Calculated properties

Calculations on K4BaF6 (R-3c) with DFT (r2SCAN) yield a m*_DOS (electrons) of 0.58 m₀, an electron effective density of states (Nc) at 300 K of 1.1e+19 cm⁻³, an energy difference between the first and second conduction bands of 1.89 eV, a hole effective mass of 8.8 m₀, an effective hole mass for density of states calculations of 6.9 m₀ and an effective density of states in the valence band at 300 K of 4.5e+20 cm⁻³.
Calculations on Pu1 Rb2 S4 Sc1 (P2/m, No. 10) with r2SCAN+rVV10 yield a m*_DOS (electrons) of 14 m₀, an electron effective density of states (Nc) at 300 K of 1.3e+21 cm⁻³, an energy difference from the first conduction band to the next with the same spin of 0.00 eV, a hole effective mass of 25 m₀, an effective hole mass for density of states calculations of 8.9 m₀ and an effective density of states in the valence band at 300 K of 6.7e+20 cm⁻³.
With DFT (r2SCAN), we obtain for CsLiSO3·2H2O (Cm, No. 8) a m*_DOS (electrons) of 2.2 m₀, an electron effective density of states (Nc) at 300 K of 8.3e+19 cm⁻³, an energy difference between the first and second conduction bands of 0.69 eV, a hole effective mass of 4.9 m₀, an effective hole mass for density of states calculations of 7.1 m₀ and an effective density of states in the valence band at 300 K of 4.8e+20 cm⁻³.
Calculations on As1 C1 K2 O7 P1 (P2_1/m, No. 11) with DFT (r2SCAN) yield a m*_DOS (electrons) of 7.0 m₀, an electron effective density of states (Nc) at 300 K of 4.7e+20 cm⁻³, an energy difference between the first and second conduction bands of 0.00 eV, a hole effective mass of 1.2 m₀, an effective hole mass for density of states calculations of 9.7 m₀ and an effective density of states in the valence band at 300 K of 7.6e+20 cm⁻³.
With DFT (r2SCAN), we obtain for Ag1 F6 In1 Rb1 (C2, No. 5) a m*_DOS (electrons) of 9.5 m₀, an electron effective density of states (Nc) at 300 K of 7.3e+20 cm⁻³, an energy difference from the first conduction band to the next with the same spin of 3.20 eV, a ΔE from CBM to opposite-spin CBM of 3.12 eV, a hole effective mass of 15 m₀ and an effective hole mass for density of states calculations of 9.7 m₀.
With r2SCAN+rVV10, we obtain for Be1 Na1 Sc1 Te3 (Cmcm, No. 63) a m*_DOS (electrons) of 0.73 m₀, an electron effective density of states (Nc) at 300 K of 1.6e+19 cm⁻³, an energy difference between the first and second conduction bands of 0.17 eV, a hole effective mass of 0.40 m₀, an effective hole mass for density of states calculations of 0.88 m₀ and an effective density of states in the valence band at 300 K of 2.1e+19 cm⁻³.
Calculations on Ag1 F8 Li2 Pt1 (Cmmm, No. 65) with DFT (r2SCAN) yield a m*_DOS (electrons) of 16 m₀, an electron effective density of states (Nc) at 300 K of 1.5e+21 cm⁻³, an energy difference from the first conduction band to the next with the same spin of 1.46 eV, a hole effective mass of 5.0 m₀, an effective hole mass for density of states calculations of 14 m₀ and an effective density of states in the valence band at 300 K of 1.3e+21 cm⁻³.
Calculations on C18H24K2O8S2 (P-1, No. 2) with r2SCAN+rVV10 yield a m*_DOS (electrons) of 7.0 m₀, an electron effective density of states (Nc) at 300 K of 4.7e+20 cm⁻³, an energy difference between the first and second conduction bands of 0.13 eV, a hole effective mass of 16 m₀, an effective hole mass for density of states calculations of 13 m₀ and an effective density of states in the valence band at 300 K of 1.1e+21 cm⁻³.
Calculations on La5 O12 Ta2 (C2/m, No. 12) with DFT (r2SCAN) yield a m*_DOS (electrons) of 10 m₀, an electron effective density of states (Nc) at 300 K of 8.5e+20 cm⁻³, an energy difference from the first conduction band to the next with the same spin of 0.24 eV, a hole effective mass of 7.0 m₀, an effective hole mass for density of states calculations of 11 m₀ and an effective density of states in the valence band at 300 K of 9e+20 cm⁻³.
With r2SCAN+rVV10, we obtain for Cl6 Cs1 Hg1 Sc1 (P312, No. 149) a m*_DOS (electrons) of 1.5 m₀, an electron effective density of states (Nc) at 300 K of 4.4e+19 cm⁻³, an energy difference between the first and second conduction bands of 0.99 eV, a hole effective mass of 8.5 m₀, an effective hole mass for density of states calculations of 15 m₀ and an effective density of states in the valence band at 300 K of 1.4e+21 cm⁻³.
Calculations on C13H15IO4 (P1) with r2SCAN+rVV10 yield a m*_DOS (electrons) of 3.4 m₀, an electron effective density of states (Nc) at 300 K of 1.6e+20 cm⁻³, an energy difference between the first and second conduction bands of 0.06 eV, a hole effective mass of 12 m₀, an effective hole mass for density of states calculations of 8.3 m₀ and an effective density of states in the valence band at 300 K of 6e+20 cm⁻³.
Calculations on zincblende MgSe with r2SCAN+rVV10 yield a m*_DOS (electrons) of 0.22 m₀, an electron effective density of states (Nc) at 300 K of 2.5e+18 cm⁻³, an energy difference between the first and second conduction bands of 4.31 eV, a hole effective mass of 1.3 m₀, an effective hole mass for density of states calculations of 4.9 m₀ and an effective density of states in the valence band at 300 K of 2.7e+20 cm⁻³.
Calculations on O3 Sr1 V1 (P4/mbm, No. 127) with r2SCAN+U yield a m*_DOS (electrons) of 1.9 m₀, an electron effective density of states (Nc) at 300 K of 6.8e+19 cm⁻³, an energy difference from the first conduction band to the next with the same spin of 0.71 eV, a hole effective mass of 3.4 m₀, an effective hole mass for density of states calculations of 19 m₀ and an effective density of states in the valence band at 300 K of 2.1e+21 cm⁻³.
With r2SCAN+rVV10, we obtain for Ce1 K3 S8 Sm3 (R-3m, No. 166) a m*_DOS (electrons) of 31 m₀, an electron effective density of states (Nc) at 300 K of 4.3e+21 cm⁻³, an energy difference between the first and second conduction bands of 0.16 eV, a hole effective mass of 1.5 m₀, an effective hole mass for density of states calculations of 3.0 m₀ and an effective density of states in the valence band at 300 K of 1.3e+20 cm⁻³.
Calculations on C7H6N6O2 (P-1) with r2SCAN+rVV10 yield a m*_DOS (electrons) of 11 m₀, an electron effective density of states (Nc) at 300 K of 9.1e+20 cm⁻³, an energy difference between the first and second conduction bands of 0.01 eV, a hole effective mass of 11 m₀, an effective hole mass for density of states calculations of 12 m₀ and an effective density of states in the valence band at 300 K of 1.1e+21 cm⁻³.
Calculations on Cl6 Fe2 Tl1 (C2, No. 5) with r2SCAN+U+rVV10 yield a m*_DOS (electrons) of 11 m₀, an electron effective density of states (Nc) at 300 K of 8.8e+20 cm⁻³, an energy difference from the first conduction band to the next with the same spin of 0.00 eV, a hole effective mass of 19 m₀, an effective hole mass for density of states calculations of 13 m₀ and an effective density of states in the valence band at 300 K of 1.2e+21 cm⁻³.
Calculations on Tl2PbHgO2 (P21/m) with r2SCAN+rVV10 yield a m*_DOS (electrons) of 0.28 m₀, an electron effective density of states (Nc) at 300 K of 3.6e+18 cm⁻³, an energy difference between the first and second conduction bands of 1.12 eV, a hole effective mass of 0.99 m₀, an effective hole mass for density of states calculations of 1.9 m₀ and an effective density of states in the valence band at 300 K of 6.5e+19 cm⁻³.
Calculations on N1 O2 Sr1 Ta1 (Pmn2_1, No. 31) with DFT (r2SCAN) yield a m*_DOS (electrons) of 0.54 m₀, an electron effective density of states (Nc) at 300 K of 1e+19 cm⁻³, an energy difference between the first and second conduction bands of 0.16 eV, a hole effective mass of 0.85 m₀, an effective hole mass for density of states calculations of 2.4 m₀ and an effective density of states in the valence band at 300 K of 9.5e+19 cm⁻³.
With r2SCAN+rVV10, we obtain for Rb1 S3 Si1 Tl1 (C2/m, No. 12) a m*_DOS (electrons) of 1.5 m₀, an electron effective density of states (Nc) at 300 K of 4.8e+19 cm⁻³, an energy difference between the first and second conduction bands of 1.00 eV, a hole effective mass of 1.1 m₀, an effective hole mass for density of states calculations of 2.2 m₀ and an effective density of states in the valence band at 300 K of 8.2e+19 cm⁻³.
With DFT (r2SCAN), we obtain for Ac2N2Te (C2/c) a m*_DOS (electrons) of 0.45 m₀, an electron effective density of states (Nc) at 300 K of 7.5e+18 cm⁻³, an energy difference between the first and second conduction bands of 0.96 eV, a hole effective mass of 0.79 m₀, an effective hole mass for density of states calculations of 2.7 m₀ and an effective density of states in the valence band at 300 K of 1.1e+20 cm⁻³.
Calculations on Na2 Pu1 S4 Sc1 (P2/m, No. 10) with DFT (r2SCAN) yield a m*_DOS (electrons) of 13 m₀, an electron effective density of states (Nc) at 300 K of 1.2e+21 cm⁻³, an energy difference from the first conduction band to the next with the same spin of 0.05 eV, a hole effective mass of 16 m₀, an effective hole mass for density of states calculations of 7.5 m₀ and an effective density of states in the valence band at 300 K of 5.2e+20 cm⁻³.
With r2SCAN+rVV10, we obtain for C11H16Cl2N2OPd (C2, No. 5) a m*_DOS (electrons) of 4.8 m₀, an electron effective density of states (Nc) at 300 K of 2.7e+20 cm⁻³, an energy difference between the first and second conduction bands of 0.00 eV, a hole effective mass of 9.1 m₀, an effective hole mass for density of states calculations of 9.7 m₀ and an effective density of states in the valence band at 300 K of 7.6e+20 cm⁻³.
With DFT (r2SCAN), we obtain for CuInCr4Se8 (F-43m) a m*_DOS (electrons) of 0.074 m₀, an electron effective density of states (Nc) at 300 K of 5.1e+17 cm⁻³, an energy difference from the first conduction band to the next with the same spin of 1.23 eV, a ΔE from CBM to opposite-spin CBM of 0.47 eV, a hole effective mass of 2.6 m₀ and an effective hole mass for density of states calculations of 3.8 m₀.
Calculations on Ba2 Ge5 N8 (Pmn2_1, No. 31) with DFT (r2SCAN) yield a m*_DOS (electrons) of 0.29 m₀, an electron effective density of states (Nc) at 300 K of 3.9e+18 cm⁻³, an energy difference between the first and second conduction bands of 0.62 eV, a hole effective mass of 1.6 m₀, an effective hole mass for density of states calculations of 7.0 m₀ and an effective density of states in the valence band at 300 K of 4.7e+20 cm⁻³.